## BaCdPH (R-3m, no. 166)
HSE06 results
theoretical band gap: 1.40 eV

## ZrNiP (zirconium nickel phosphide) (P63/mmc, no. 194)
r²SCAN results
minimum Ni–P interatomic distance: 2.15 Å
minimum Zr–P interatomic distance: 2.83 Å

## Tl2MnF6 (Fm-3m)
r²SCAN+U results
C11: 33.6 GPa
C12: 19.8 GPa
C44: 6.4 GPa

## CaLa2Sc2In5 intermetallic (P4/mbm, no. 127)
r²SCAN results
net magnetic moment μ: 0.12 μB/atom

## Eu2SiO3Cl2 (I4/m)
r²SCAN results
principal EFG component Vzz at the Eu site: 17.8 ×10²¹ V/m²
quadrupole asymmetry parameter for europium: 0.65
Eu NQCC (absolute value): 389 MHz
Eu NQR frequency ν_NQR (highest line): 109 MHz
principal EFG component Vzz at the Si site: -4.71 ×10²¹ V/m²
quadrupole asymmetry parameter for silicon: 0.41

## V9Fe3Ga4 intermetallic (Pm, no. 6)
r²SCAN results
closest V–V contact distance: 2.30 Å
minimum V–Fe interatomic distance: 2.34 Å
minimum Fe–Ga interatomic distance: 2.61 Å
minimum V–Ga interatomic distance: 2.61 Å

## ZnTi2Sn2O7 (zinc titanium tin oxide) (C2/c, no. 15)
HSE06 results
theoretical band gap: 3.84 eV

## Rb2POF5 (I4mm, no. 107)
r²SCAN results
electron DOS effective mass: 0.57 m0
effective density of states in the conduction band at room temperature: 1.1e+19 per cm³
spacing of the two lowest CBs: 2.77 eV
hole mass: 7.9 m0
valence-band density-of-states effective mass: 28 m0
Nv at room temperature: 3.7e+21 per cm³